Calculated properties

Q: What does r2SCAN meta-GGA give for the (115) surface of Th8Zn5Ga3Si10 in Amm2?
A: The surface energy γ is 1.1 J/m2.

Task: estimate the r2SCAN+U result for a (021)-oriented Cu3Ge2Nb2O12 surface in C2/m, monoclinic (remark: may be polar).
Answer: surface energy γ 1.3 J/m2

Task: estimate the r2SCAN+rVV10 result for a (221)-oriented K6Bi2O surface in C2/c, monoclinic.
Answer: surface energy γ 0.3 J/m2

Task: estimate the r2SCAN meta-GGA result for a (010)-oriented Cu11Sb3 surface in Amm2, orthorhombic.
Answer: surface energy γ 0.8 J/m2

Task: estimate the r2SCAN+rVV10 result for the (001) surface of La2O2Te in I4/mmm (remark: may be polar).
Answer: surface energy γ 1.8 J/m2

Q: What does r2SCAN meta-GGA give for the (101) surface of Na2TiGeO5 in P4/nmm?
A: The surface energy γ is 0.7 J/m2.

Q: What does r2SCAN meta-GGA give for a (311)-oriented CoCr2O4 spinel surface (remark: may be polar)?
A: The surface energy γ is 1.9 J/m2.

Task: estimate the r2SCAN+rVV10 result for a (2-11)-oriented Hf3TiGe7TcF32 surface in P1, triclinic (remark: may be polar).
Answer: surface energy γ 0.2 J/m2

Task: estimate the r2SCAN+rVV10 result for the (10-11) surface of LiSrAs in P63/mmc (remark: may be polar).
Answer: surface energy γ 1.1 J/m2

Task: estimate the r2SCAN meta-GGA result for the (041) surface of Y3Ni4 in Cmcm.
Answer: surface energy γ 1.4 J/m2

Q: What does r2SCAN meta-GGA give for a (11-21)-oriented HfTa2Co2CuInSnGe surface in P3m1, trigonal (spin-unpolarized) (remark: may be polar)?
A: The surface energy γ is 2.2 J/m2.

Q: What does r2SCAN meta-GGA give for a (100)-oriented Sr24HfOsW6N32 surface in P1, triclinic (remark: may be polar)?
A: The surface energy γ is 0.8 J/m2.

Task: estimate the r2SCAN meta-GGA result for a (11-20)-oriented Sr3LuScO6 surface in R-3c, rhombohedral.
Answer: surface energy γ 1.0 J/m2

Q: What does r2SCAN+rVV10 give for a (010)-oriented CsAgZrS3 surface in P21/m, monoclinic?
A: The surface energy γ is 0.5 J/m2.

Q: What does r2SCAN meta-GGA give for a (20-1)-oriented Fe2Pd5Pt2 surface in C2/m, monoclinic?
A: The surface energy γ is 1.8 J/m2.

Q: What does r2SCAN+rVV10 give for a (001) slab of permingeatite (Cu3SbSe4)?
A: The surface energy γ is 0.5 J/m2.

Task: estimate the r2SCAN+rVV10 result for a (114)-oriented In4Sb3Se surface in I-42m, tetragonal.
Answer: surface energy γ 0.5 J/m2

Q: What does r2SCAN meta-GGA give for a (132)-oriented Y2Ge2O7 surface in C2/m, monoclinic?
A: The surface energy γ is 1.2 J/m2.

Q: What does r2SCAN meta-GGA give for the (10-1) surface of NiRhBi4 in P2/m (no spin)?
A: The surface energy γ is 0.7 J/m2.

Q: What does r2SCAN meta-GGA give for a (211)-oriented Cu2ZnSe2 surface in P-4m2, tetragonal (remark: perhaps lowered by a distortion)?
A: The surface energy γ is 0.2 J/m2.

Q: What does r2SCAN+rVV10 give for a (001)-oriented CsGa3Zr3Te3 surface in Immm, orthorhombic?
A: The surface energy γ is 0.3 J/m2.

Q: What does r2SCAN+rVV10 give for the (0001) surface of Y2Mg2Si2Te in R3m?
A: The surface energy γ is 0.6 J/m2.

Q: What does r2SCAN+rVV10 give for a (110)-oriented ordered Ba0.25Sr0.75O surface in Pm-3m, cubic?
A: The surface energy γ is 0.9 J/m2.

Task: estimate the r2SCAN meta-GGA result for the (100) surface of MnFe2Al2 in Cmmm.
Answer: surface energy γ 1.6 J/m2